Computed values

SiSeS (Ima2) by GW (G0W0 from r2SCAN) -> calculated band gap 4.19 eV